Computed values

We ran DFT-r2SCAN on SnGeSi₄ [P3m1] (remark: without LO-TO splitting) and found that its highest Γ-point phonon frequency is 492 cm⁻¹.